Calculated properties

CdOPbS in P63mc, no. 186 by r2SCAN shifted to the HSE06 gap => refractive index at 589 nm (across c) 2.79, refractive index at 589 nm (along c) 2.67
C3H5CdCl3N2 in C2/c by r2SCAN+rVV10 shifted to the HSE06 gap => refractive index at 589 nm (along b) 1.71, refractive index at 589 nm (at 6° from c) 1.77, refractive index at 589 nm (nearly perpendicular to the bc plane) 1.81
CsH6LiOs in Cm, no. 8 by r2SCAN shifted to the HSE06 gap => refractive index at 589 nm (perpendicular to the bc plane) 1.91, refractive index at 589 nm (along c) 1.95, refractive index at 589 nm (along b) 2.23
Hg2SiO4 in Fddd by r2SCAN+rVV10 shifted to the HSE06 gap => refractive index at 589 nm (along a) 1.98, refractive index at 589 nm (along b) 1.96, refractive index at 589 nm (along c) 2.16; vs lab value: Hg2SiO4 (phase not stated): refractive index = 1.95 (at 589 nm, greatest principal value)
P2S6Sn2 in P21/c, no. 14 by r2SCAN shifted to the HSE06 gap => refractive index at 589 nm (along b) 2.86, refractive index at 589 nm (at 17° from c) 2.95, refractive index at 589 nm (at 17° from a) 3.04; vs lab value: P2S6Sn2 (Pc): refractive index = 2.8 (single crystal, at 1313 nm)
NiSe5Zn4 in P1, no. 1 by r2SCAN shifted to the HSE06 gap => refractive index at 589 nm (at 33° from c) 2.74, refractive index at 589 nm (at 21° from b) 2.82, refractive index at 589 nm (at 33° from a) 3.13
BaNaNdO9Si3 in P212121, no. 19 by r2SCAN shifted to the HSE06 gap => refractive index at 589 nm (along a) 1.70, refractive index at 589 nm (along b) 1.68, refractive index at 589 nm (along c) 1.69
Ba2F2S3Sn in Pnma, no. 62 by r2SCAN shifted to the HSE06 gap => refractive index at 589 nm (along a) 2.15, refractive index at 589 nm (along b) 2.21, refractive index at 589 nm (along c) 2.07